Calculated properties

| formula | symmetry | case | method | remark | result |
|---|---|---|---|---|---|
| Pb2CdI6 | P-31m | 2D sheet, 2 layers thick | HSE12 | - | theoretical E_gap 3.58 eV |
| CoNiMn2 | P4/mmm | - | rMS-RPBEl | doubtful: it includes the strain energy of another functional's geometry | mixing energy relative to NiMn and CoMn in the Pm-3m structure -16.62 meV per atom |